First-principles data

When CMgO5Si (No. 1) is calculated with r2SCAN+rVV10, the cell volume per atom is 11 Å³ per atom.
When O6Os2Pb (No. 123) is calculated with HSE06 hybrid DFT, the cell volume per atom is 13 Å³ per atom.
When AgCrIn8 (No. 63) is calculated with r2SCAN meta-GGA, the cell volume per atom is 24 Å³ per atom.
We ran r2SCAN+rVV10 on NSbSc (No. 12) and found that its cell volume per atom is 18 Å³ per atom.
When Cu2Ga5NO2 (No. 9) is calculated with r2SCAN meta-GGA, the cell volume per atom is 14 Å³ per atom.
We ran r2SCAN meta-GGA on LaNb2Sn2 (No. 63) (non-spin-polarized) and found that its cell volume per atom is 25 Å³ per atom.
We ran r2SCAN+rVV10 on Zr3Mo4Se14 (P312) and found that its cell volume per atom is 24 Å³ per atom.
We ran r2SCAN+U on Cu3O4Tl (No. 225) and found that its cell volume per atom is 13 Å³ per atom.